{"compound": "aqueous conversion of [Zr(C2H5NO2)(OH)2(H2O)4]²⁺ (distorted dodecahedral, singlet, ligand bound by 2 carboxyl O, protonated at amine N) to [Zr(C2H5NO2)(OH)2(H2O)5]²⁺ (dodecahedral, singlet, ligand bound by 1 carboxyl O, protonated at amine N)", "system": "balanced by liquid water; ligand, in any protonation state: glycinate", "method": "ωB97M-V/SMD//B3LYP-D4 with no outer waters", "remark": "not checked against measurements", "standard Gibbs energy change at 25 °C [kJ/mol]": 17.2}
{"compound": "O(2×1)/Mo(110) with threefold-hollow adsorption at θ_O = 0.5", "system": "surface Mo atom (bonded to O, H and 10 Mo; 1.2 Å below the adsorbate-free surface's top heavy atom; one of 2 alike) beside adsorbed atomic H, adsorbed at an areal density of 0.89/nm²", "method": "r2SCAN on r2SCAN+rVV10 geometries", "Bader charge of Mo (ground state) [e]": 0.47, "Bader charge of Mo (with the core hole, counting its charge) [e]": 0.02}
{"compound": "perovskite BaZrO3", "system": "(110) film at +2% biaxial strain, space group Ibam, pseudocubic axes a ≤ b", "method": "GGA-PBEsol", "remark": "the same calculation in PBEsol on the r2SCAN+rVV10 structure missed its lab check", "optical permittivity along a": 4.94, "optical permittivity along b": 4.94, "optical permittivity along c": 4.96}
{"compound": "zinc blende Al0.75Sc0.25N with In on 12.5% of the cation sites", "system": "stress-free, one quasi-random Al30Sc12In6N48 cell", "method": "LDA", "remark": "not checked against measurements", "energy relative to the wurtzite phase [meV per formula unit]": 78.8}
{"compound": "amorphous HfO₂ with 6.7 OH/nm²", "system": "reaction [C4H9S]* + Hf(NMe2)4 → NMe2* + [C4H9S]Hf(NMe2)3 (Hf(NMe2)4 = tetrakis(dimethylamido)hafnium) at a full inhibitor layer of butanethiol (bound by BuSH + OH* → C4H9S* + H2O; 3.3 per nm²), supercell area of 1.19 nm²", "method": "r2SCAN+rVV10", "remark": "not checked against measurements; from a constrained structure, not a true saddle; one patch of a glass that a learned potential made", "transition-state energy (relative to the separated reactants) [eV]": 0.02, "activation barrier (from the adsorbed state) [eV]": 0.88}
{"compound": "SiO₂-on-Si₃N₄ structure", "system": "N atom (bonded to 3 Si at 1.69 to 1.75 Å; 2.7 Å from the defect's centre; 6.5 Å into the amorphous Si3N4 from the interface) at an N vacancy (charge -2; spin moment 1 μB; 4.6 Å into the amorphous Si3N4 from the interface) in a stack", "method": "PBEsol ΔSCF on HSE06 geometries", "remark": "atoms' shifts narrowly missed their lab check; one small model of the interface; the mean of any spin-split line; atoms move off their sites", "core-level N 1s binding-energy shift (relative to the mean line inside the amorphous Si3N4 without the defect) [eV]": -1.86}
{"compound": "non-crystalline InGaZnO₄ formed by cooling at 270 kelvin per picosecond", "system": "Ga atom (neighbours O at 1.84, 1.85, 1.85 and 1.90 Å; nearest metal Ga at 3.05 Å; 4.12 Å from the defect) at an O vacancy (charge +1; the missing O was bonded to 1 In, 1 Ga and 2 Zn; nearest metals Ga at 1.6 Å, Zn at 2.1 Å, In at 2.3 Å, Zn at 2.7 Å and Ga at 3.4 Å)", "method": "LAK on r2SCAN geometries", "remark": "not checked against measurements; a learned potential made the glass; the structure isn't a minimum in HSE06; the isotropic part lacks core polarization; this form is never the stable one in HSE06", "isotropic ⁶⁹Ga hyperfine coupling [MHz]": 56.6, "principal ⁶⁹Ga hyperfine value (smallest in size) [MHz]": 51.8, "principal ⁶⁹Ga hyperfine value (middle in size) [MHz]": 52.2, "principal ⁶⁹Ga hyperfine value (largest in size) [MHz]": 65.7}
{"compound": "O interstitial in an W(110)/amorphous Al₂O₃/W(110) stack", "system": "within the electrode, d = 3.5 Å from interface 1, 8.8×10¹³ cm^-2", "method": "LAK", "remark": "one site in one model; not checked against measurements", "formation energy at the electrode's Fermi level (against O2 molecules) [eV]": 0.74}
{"compound": "bare Cu₂O(111) surface", "system": "ordered monolayer of the amine C10H6F17N (R-NH2 → RNH2*, R = 1H,1H,2H,2H-perfluorodecyl), areal density 2.15 nm⁻², 2-molecule supercell", "method": "rev-vdW-DF2", "remark": "this kind of calculation missed its lab check; a non-stoichiometric surface may be more stable; includes a rearrangement of the surface", "monolayer thickness (from the uncoated surface's top atom to the molecules', not counting H) [Å]": 8.5}
{"compound": "the aqueous cleavage of the Si-O bond of SiF3-OSiH3 (a cluster model of SiO2) by H2PO4⁻", "system": "3 further explicit waters, etchant at 1 mol/L, associative path", "method": "PBE0-D3(BJ)/SMD//B3LYP-D4", "remark": "this method missed its lab check; no saddle was found, so a constrained structure stands in for it", "Gibbs energy of the first transition state relative to the separated reactants (Si-O forms, 25 °C) [kJ/mol]": 25.8}
{"compound": "B2 YTl", "system": "geometry optimized at the r²SCAN level", "method": "r2SCAN + Boltzmann transport with a constant relaxation time", "remark": "this method missed its lab check on Hall coefficients for a constant mean free path", "ordinary weak-field Hall coefficient at 295 K (negative if electron-like) [×10⁻¹⁰ m³/C]": -8.82}
{"compound": "perovskite-type CaHfO₃", "system": "(001)-oriented film under +2% biaxial strain, space group P21/m, pseudocubic axes with a ≤ b, single domain, 0 K, constant strain", "method": "GGA-PBEsol", "remark": "not checked against measurements", "mean static permittivity": 43.5, "static permittivity normal to the film": 23.8, "static permittivity along a": 36.5, "static permittivity along b": 70.3, "static permittivity along c": 23.7}